Q: What does r2SCAN+rVV10 give for the band of the bend of OH bonded to Si (mixed with the motion of the slab's own bonds; the lower in wavenumber of 2 such; one mode per cell) at the reacting site after the step O-HfCl3* + N2H4 → O-HfCl2(NHNH2)* + HCl (earlier: HfCl4 binds at O-H and loses Cl as HCl) on α-cristobalite SiO₂(101) with a single-silanol density of 4.9 nm⁻² (cell covering 1.6 square nanometres) (remark: not checked against measurements; the product may have lower forms; less sure, as it couples to atoms that were held)?
A: The IR intensity per cell with the field normal to the surface is 120 km/mol.